First-principles data

AM05 predicts that SnGeSi2O8 (Imm2) has a directionally averaged hole effective mass (harmonic mean) of 1.324 m0.

TPSS predicts that SnGe₃Si₂N₈ (Pm, #6) (remark: doubtful) has a directionally averaged hole effective mass (harmonic mean) of 1.579 m0.

GFN1-xTB (tight binding) predicts that ZrSi₅N₈ (R-3m, #166) has a directionally averaged hole effective mass (harmonic mean) of 0.995 m0, a polycrystalline shear modulus in the Voigt-Reuss-Hill approximation of 148.4 GPa, a modulus of elasticity (Hill average) of 365.6 GPa, a second-order elastic constant C11 of 426.4 GPa and a second-order elastic constant C12 of 98.63 GPa.

PBEsol predicts that PbSnTi2O6 (P4/mmm) (on the lattice of PbSnZr2O6) (remark: doubtful) has a directionally averaged hole effective mass (harmonic mean) of 0.481 m0.

r2SCAN predicts that ScAlO3 (R-3c) has a directionally averaged hole effective mass (harmonic mean) of 0.933 m0.

rev-vdW-DF2 predicts that ZrSnS₃Se (P3m1, #156) (+1.5% (0001) biaxial strain, out-of-plane dimension fixed) has a directionally averaged hole effective mass (harmonic mean) of 0.326 m0.

PBEsol predicts that PbFCl-type SrFCl (-2.4% isotropic strain within the (001) plane) (remark: doubtful) has a directionally averaged hole effective mass (harmonic mean) of 1.402 m0.

RPBE gives Ba₄GaTaO₈ (C2/m, #12) a directionally averaged hole effective mass (harmonic mean) of 3.448 m0.